First-principles data

With RPBE//rev-vdW-DF2, we obtain for the reaction Mo(HBr)(NH2)* → Mo(NH2)* + HBr* on Mo/N-terminated β-Mo2N(001) (remark: this method puts whole depositions too far uphill) a ΔE of reaction with adsorbates at infinite separation of 0.31 eV. With HSE06 on r²SCAN geometries, we obtain for an O atom (bonded to 2 In and 1 Ga at 1.85 to 2.08 Å) in amorphous InGaZnO_x (In/Ga/Zn molar ratio 3/1/2) (non-defective cell, melt-quench realization 5) (remark: such values missed their lab check; a learned potential made the glass) a NQCC C_Q for ¹⁷O of 5.07 MHz. With PBE0-D3(BJ)//ωB97X-D3(BJ), we obtain for the gas-phase ion-pair formation e⁻ + GaMe(iPr) → GaMe⁺ + iPr⁻ + e⁻ (remark: not checked against measurements) a thermodynamic threshold energy at 0 K of 9.15 eV. Calculations on the aqueous equilibrium [SiO2(OH)2]²⁻ + H4SiO4 ⇌ [SiO(H2SiO4)(OH)2]²⁻ + H2O (ligand, in any protonation state: silicate) with ωB97M-V/SMD//B3LYP-D4 with 12 explicit outer waters plus a DLPNO-CCSD(T) correction found without them (remark: not checked against measurements, and ωB97M-V/SMD's mean absolute error on binding constants is 1.8 log units) yield a log K_eq at 25 °C of 2.9. With B2GP-PLYP-D3(BJ)//ωB97X-D3(BJ), we obtain for the gas-phase reaction e + GeH4 → GeH3 + H⁺ + 2e (remark: not checked against measurements) a thermodynamic threshold energy at 0 K of 17.10 eV. With ωB97X-D3(BJ), we obtain for gaseous Pt(C2H4)(CO)2⁺ (doublet, cation of: dicarbonyl(ethylene)platinum) a net Hirshfeld charge on the Pt atom of 0.42 e, a Hirshfeld fragment charge q(C2H4) of 0.24 e, a Hirshfeld fragment charge of each CO ligand of 0.17 e, a net Hirshfeld spin population at the Pt site of 0.65, a Hirshfeld spin population on the ethylene ligand of 0.16 and a Hirshfeld spin population on each CO ligand of 0.10. Calculations on the gas-phase reaction Ni(CO)3(OH2) → Ni(CO)3 + H2O with a collision-limit estimate on r²SCAN-D4//PBE0-D3(BJ) (remark: not checked against measurements; at the collision or kT/h limit) yield a log10 of an upper bound on the high-pressure rate constant in s⁻¹ at 400 °C of 13.1. Calculations on the etch step (*Ge)3GeBr + HBr(g) → (*Ge)2GeBr2 + *GeH (HBr breaking the Ge-Ge back bond) on bromine-terminated germanium (111) with one Ge-Br bond per top-layer atom (in-plane cell area of 1.25 nm²) with r²SCAN+rVV10 (remark: not checked against measurements) yield an adsorption energy of the pre-reaction complex (negative if exothermic) of -0.20 eV and a ΔE_rxn from isolated reactants to product of 1.97 eV. With HISS, we obtain for a dangling bond on an N atom bonded to three Ga, near the Al2O3–GaN(0001) interface (1.0 Å into the GaN from interface 2, the N face, (000-1), of GaN against Al2O3, total charge 0, reaction: N• + H2 → N-H + H) (remark: one path at one site in one model; not checked against measurements) a ΔE_TS vs. DB⁰ + H2(g) of 0.52 eV, a final-state energy relative to the isolated neutral dangling bond and gas-phase H2 of 0.01 eV and a reaction energy at infinite separation of reactants and products of -0.30 eV. Calculations on the reaction of [Pd(H2O)4]²⁺ with C3H4N2 in water to give [Pd(C3H4N2)(H2O)3]²⁺ and H2O (ligand, in any protonation state: pyrazole) with DLPNO-CCSD(T)/CBS//B3LYP-D4 plus ωB97M-V/SMD solvation with no outer waters (remark: the same calculation in ωB97M-V/SMD missed its lab check; the method's mean absolute error on like measurements is 9.5 log units) yield a log10 of the stability constant at 25 °C of 11.3. Calculations on formation of the O⁺ fragment ion from gaseous MoOCl(OH)⁺ by neutral loss of MoCl(OH) with ωB97M-V//ωB97X-D3(BJ) (remark: not checked against measurements) yield an energy of dissociation at 0 K of 11.65 eV. Calculations on N on O's site next to a vacancy of O in monoclinic ZrO2 (space group P21/c) (in its lowest form at each charge) with HSE06 (remark: its two charges lie on unlike sites or axes; not checked against measurements) yield a (0/-) defect level above the top of the valence band of 4.40 eV, a pressure coefficient of ε(0/-1) − E_V of 7 meV/GPa and a pressure coefficient of E_C − ε(0/-1) of -10 meV/GPa. With r²SCAN+rVV10, we obtain for one Mo adatom on Si(110):H (one H on each surface Si) (surface reactions not excluded) (remark: this method missed its lab check; it reacts with the surface, and a lower structure may well be missing) an E_b = E_slab + E_atom − E_slab+atom of 2.95 eV. Calculations on the aqueous conversion of [In(C3H7NO2)(OH)(H2O)4]²⁺ (octahedral, singlet, ligand bound by 1 carboxyl O, protonated at amine N) to [In(C3H7NO2)(OH)(H2O)3]²⁺ (octahedral, singlet, ligand bound by 2 carboxyl O, protonated at amine N) (balanced by liquid water; ligand, in any protonation state: β-alaninate) with LC-ωPBE-D3(BJ)/SMD//B3LYP-D4 with no outer waters (remark: not checked against measurements) yield a standard Gibbs energy change at 25 °C of 0.8 kJ/mol. Calculations on the gas-phase reaction WMe6 + H2O → WMe5(OH) + CH4 with ωB97M-V//PBE0-D3(BJ) (remark: not checked against measurements; the barrier from the reactants' complex may be much higher) yield a H_TS − ΣH(separated reactants) at 298 K, one step of 38.7 kJ/mol, a ΔG^‡ at 298 K, 1 bar for one step, referenced to isolated reactants of 89 kJ/mol, a ΔG^‡ at 500 K, 1 bar for one step, referenced to isolated reactants of 123 kJ/mol and a ΔG^‡ at 700 K, 1 bar for one step, referenced to isolated reactants of 156 kJ/mol. With r²SCAN+rVV10, we obtain for a surface Mo atom (bonded to O and 10 Mo, and to S of the adsorbate; 1.1 Å below the adsorbate-free surface's top heavy atom) beside intact adsorbed thiophene on Mo(110)-(2×1)-O (θ = 1/2, 3-fold hollow sites) (surface coverage 0.89 nm⁻²) an interatomic distance between bonded Mo and O atoms of 2.10 Å, a shortest Mo–Mo bond length of 2.60 Å, a maximum Mo–Mo bond length of 3.24 Å and a molybdenum–sulfur bond distance to the adsorbate of 2.74 Å.